| Crystal | Space group | System | Method | Result |
|---|---|---|---|---|
| Sc$_{2}$In$_{2}$Al$_{3}$GaO$_{12}$ | R3 | - | SevenNet-0 (machine-learned potential) | elastic constant C44 71.11 GPa; highest zone-centre vibration of the computed cell 669.0 cm⁻¹; energy of mixing from ScInAl2O6 and ScInGa2O6 in the R3 structure 2.794 meV/atom; Poisson's ratio (Hill average) 0.297; longitudinal speed of sound in a polycrystal 7.226 km/s; transverse speed of sound in a polycrystal 3.883 km/s |
| ordered WGe$_{0.5}$Si$_{1.5}$ | Pm | V$_{W}^{0}$ (next to 1 Ge and 9 Si), 24 atoms per supercell, pure elements as reference | PBEsol | formation energy 3.04 eV |
| ordered Sn$_{0.125}$Si$_{0.375}$Ge$_{0.5}$ | Amm2 | Sb$_{Ge}$ (next to 2 Si and 2 Sn), 25% Sb-doped, under +2.4% (001) epitaxial strain | PBEsol | lattice constant a 4.105 Å; lattice constant b 8.238 Å; lattice constant c 11.57 Å; mean distance from the doped site to its 4 nearest neighbours 2.681 Å; change in volume per atom 3.993 % |
| Y$_{2}$AlGaO$_{6}$ (yttrium aluminum gallium oxide) | R$\bar{3}$ | - | PBE | computed band gap 4.70 eV |